Simulation summary

MoI4 adsorbed on Mo(110) precovered with 14.3 Al per nm², 1.12 nm² cell by rev-vdW-DF2 -> closest Mo(ads)–Al(surf) contact 2.61 Å, closest I(ads)–Al(surf) contact 2.93 Å, maximum Mo-I bond length within the adsorbate 2.85 Å